r²SCAN run on Br2Cl2MgNaRb (space group Pmc21, orthorhombic) finished: maximum directional lattice thermal conductivity at 300 K from the Boltzmann transport equation with r2SCAN = 1.02 W m-1 K-1